{"compound": "an isolated pair of neutral B and Br atoms", "system": "lowest electronic state found, positive if the Br end is positive", "method": "scalar-relativistic r²SCAN", "μ at 1.5 Å separation [D]": 3.93, "μ at 1.6 Å separation [D]": 3.41}
{"compound": "gaseous Zr(NMe2)3(OAc)", "method": "PBE0-D3(BJ)", "magnitude of the dipole moment [D]": 0.79, "ε_HOMO [eV]": -5.93, "calculated HOMO/LUMO gap, ΔEH-L [eV]": 5.63, "ZPE [kJ/mol]": 775.1, "standard-state entropy at 298 K [J/(mol K)]": 634, "calculated harmonic wavenumber of the strongest IR absorption band [cm^-1]": 2966}
{"compound": "an isolated pair of neutral Br and Cs atoms", "system": "lowest electronic state found, positive if the Cs end is positive", "method": "scalar-relativistic r²SCAN", "μ at 1.3 Å separation [D]": 0.77, "μ at 1.4 Å separation [D]": 0.85, "μ at 1.5 Å separation [D]": 1.32, "μ at 1.6 Å separation [D]": 0.82, "μ at 1.8 Å separation [D]": 0.95, "μ at 2 Å separation [D]": 2.52}
{"compound": "gaseous GeH3I", "method": "ωB97X-D3(BJ)", "permanent electric dipole moment (μ) [D]": 1.60}
{"compound": "gaseous Ga(C11H22N3Si2)(Me)2 (C11H22N3Si2 has SMILES C[Si](C)(C)[N-]c1cccc(N[Si](C)(C)C)n1)", "system": "from the crystal with space group P21/c, 4 formula units per primitive cell, hypothetical packing copied from the Al analogue", "method": "rev-vdW-DF2", "net dipole moment [D]": 2.89, "average Ga-N bond distance [angstrom]": 2.048, "average Ga-C bond distance [angstrom]": 1.972}
{"compound": "isolated Al⁰–Y⁰ atom pair", "system": "lowest electronic state found, positive if the Y end is positive", "method": "scalar-relativistic r²SCAN", "μ at 1.1 Å separation [D]": 3.69, "μ at 1.2 Å separation [D]": 4.09, "μ at 1.3 Å separation [D]": 4.46, "μ at 1.4 Å separation [D]": 4.87, "μ at 1.5 Å separation [D]": 5.23, "μ at 1.6 Å separation [D]": 5.52}
{"compound": "an isolated pair of neutral Ne and Lu atoms", "system": "lowest electronic state found, positive if the Lu end is positive", "method": "scalar-relativistic r²SCAN", "μ at 1.2 Å separation [D]": -1.70, "μ at 1.3 Å separation [D]": -1.61, "μ at 1.4 Å separation [D]": -1.64, "μ at 1.5 Å separation [D]": -1.74, "μ at 1.6 Å separation [D]": -1.87, "μ at 1.8 Å separation [D]": -2.13}
{"compound": "an isolated pair of neutral Fe and W atoms", "system": "lowest electronic state found, positive if the W end is positive", "method": "scalar-relativistic r²SCAN", "μ at 1.3 Å separation [D]": 0.28, "μ at 1.4 Å separation [D]": 0.49, "μ at 1.5 Å separation [D]": 0.71, "μ at 1.6 Å separation [D]": 0.85, "μ at 1.8 Å separation [D]": 1.20, "μ at 2 Å separation [D]": 1.20}
{"compound": "gaseous GeH2", "method": "ωB97X-D3(BJ)", "permanent electric dipole moment (μ) [D]": 0.05}
{"compound": "gaseous Co(acac)(tfac)2", "system": "from the crystal with space group P212121, 4 formula units per primitive cell", "method": "rev-vdW-DF2", "net dipole moment [D]": 0.70, "average Co-O bond distance [angstrom]": 1.883}
{"compound": "gaseous Ir(hfac)(CO)2", "system": "hfac: hexafluoroacetylacetonato", "method": "PBE0-D3(BJ)", "magnitude of the dipole moment [D]": 0.81, "ε_HOMO [eV]": -7.57, "calculated HOMO/LUMO gap, ΔEH-L [eV]": 4.36, "ZPE [kJ/mol]": 226.3, "standard-state entropy at 298 K [J/(mol K)]": 555, "calculated harmonic wavenumber of the strongest IR absorption band [cm^-1]": 2123}
{"compound": "gaseous TaC13H31O5, the monomer of Ta2(OiPr)8(OMe)2", "system": "from the crystal with space group P-1, 1 formula unit per primitive cell", "method": "rev-vdW-DF2", "net dipole moment [D]": 0.71, "lowest vibrational frequency in the harmonic approximation [cm^-1]": 2}
{"compound": "gaseous IrO2(OH)", "system": "name: hydroxodioxoiridium", "method": "ωB97M-V without VV10//ωB97X-D3(BJ)", "magnitude of the dipole moment [D]": 1.57}
{"compound": "isolated Sn⁰–Ba⁰ atom pair", "system": "lowest electronic state found, positive if the Ba end is positive", "method": "scalar-relativistic r²SCAN", "μ at 0.8 Å separation [D]": -1.27, "μ at 0.9 Å separation [D]": 0.48, "μ at 1 Å separation [D]": 2.03, "μ at 1.1 Å separation [D]": 3.72, "μ at 1.2 Å separation [D]": 5.07, "μ at 1.3 Å separation [D]": 5.97}
{"compound": "isolated Cr⁰–Ir⁰ atom pair", "system": "lowest electronic state found, positive if the Ir end is positive", "method": "scalar-relativistic r²SCAN", "μ at 0.3 Å separation [D]": 0.03, "μ at 0.35 Å separation [D]": 0.55, "μ at 0.4 Å separation [D]": -2.30, "μ at 0.45 Å separation [D]": 0.76, "μ at 0.5 Å separation [D]": -1.24, "μ at 0.6 Å separation [D]": -0.69}
{"compound": "gaseous AsOF3", "system": "name: trifluorooxoarsenic", "method": "ωB97M-V without VV10//ωB97X-D3(BJ)", "magnitude of the dipole moment [D]": 1.28}